First-principles data

| Compound | System | Method | Remark | Forward intrinsic coercive field (maximum-slope estimate from the switching path) [MV/cm] | Ec,int from the path's maximum slope, backward direction [MV/cm] |
|---|---|---|---|---|---|
| Sc,H-codoped polar orthorhombic Hf₀.₅Zr₀.₅O₂ (Pca2₁) with Sc on 3.12% of cation sites and H on 1.56% of anion sites | stress-free, one SQS (Zr₁₆Hf₁₅ScO₆₃H), homogeneous switching, polar layers become spacers and spacers become polar | r²SCAN | the same calculation in r2SCAN+rVV10 missed its lab check; another path to the same state is lower; real films switch at far lower fields | 14.7 | 13.1 |
| wurtzite ZnS with Ca on 16.7% of the cation sites | stress-free, one quasi-random Zn40Ca8S48 cell, uniform polarization reversal through the layered hexagonal structure | r2SCAN+rVV10 | this method missed its lab check; real films switch at far lower fields | 24.7 | 26.4 |